First-principles data

InLiO [P4/mmm], +1.6% biaxial strain in the (110) plane / DFT-LDA (remark: without LO-TO splitting) / highest-frequency Γ mode without LO–TO splitting 375 1/cm
Zn₃Hf₄ [P6/mmm] / PET-OMat-S (machine-learned potential) / E_f -0.2 eV/atom
YSc2AlN4 [I4/mmm], at 6 GPa / SevenNet-0 (machine-learned potential) / mean atomic volume 11 Å³/atom
Al₃Y₂BN₆ [Cm], under an applied pressure of 3 GPa / GGA-PBE / largest Al–ligand distance in the first coordination shell 2.007 angstrom / volume change -2.535 %